Calculated properties

Compound & Symmetry & Case & Method & Remark & Result \\
\hline
monoclinic Al₅InP₆ & Cm & - & PBE & - & theoretical density 2.780 g cm⁻³; mean nearest-neighbour distance 2.393 angstrom; cell parameter a 14.61 angstrom; b-axis length 3.934 angstrom; lattice constant c 9.402 angstrom; ∠(a, c) of the conventional cell 105.7 deg \\
orthorhombic AgBiO₂ & Pmc2₁ & -1% biaxial strain in the (001) plane & PBE & - & volume 16.7 Å^3/atom \\
AgBiCl₆Cs₂ double perovskite & Fm-3m & -3.6% biaxial strain in the (111) plane, other dimensions held & PBE & - & electron effective mass m* 0.38 m_e \\
orthorhombic Cd₃HgSTe₃ & Pmm2 & - & r2SCAN+SOC & doubtful: it includes the strain energy of another functional's geometry & enthalpy of formation -0.49 eV atom⁻¹ \\
cubic CuLi₂Sb & F-43m & - & HSE06 & - & computed direct gap E_g,dir 2.036 eV \\
AgCo2 & P-3m1 & on the lattice of RhCo2 & PBE & - & magnetic moment per atom 1.09 Bohr magnetons per atom \\
Sn7Si & P3m1 & +1.5% biaxial strain in the (0001) plane & SCAN & - & energy difference ΔE with respect to the unstrained lattice 4.363 meV atom⁻¹; mean biaxial stress (tension positive) 1.403 GPa \\
tetragonal GaLaO₄Sr & I4mm & +1.5% biaxial strain in the (110) plane & PBEsol & - & out-of-plane strain ε_⊥ for the (110) orientation -1.206 % \\
hexagonal ordered Ru₂Ge₀.₅Si₀.₅ & P-6m2 & - & PBE & - & theoretical density 10.10 g cm⁻³; mean nearest-neighbour distance 2.507 angstrom; cell parameter a 4.253 angstrom; lattice constant c 5.301 angstrom; mean distance between the Ru site and its first-shell neighbors 2.715 angstrom \\
MgZn2S2Se & P3m1 & +3% biaxial strain in the (0001) plane, other dimensions held & GW (G0W0@PBEsol) & - & computed energy band gap 2.35 eV \\
monoclinic InN₄Sc₂Y & P2/m & +3.6% biaxial strain in the (001) plane & HSE06 & - & computed energy band gap 1.76 eV \\
Cd3HgS3Se & Pm & +1.5% uniaxial strain along [001] & PBE+D3 & - & volume 26.4 Å^3/atom \\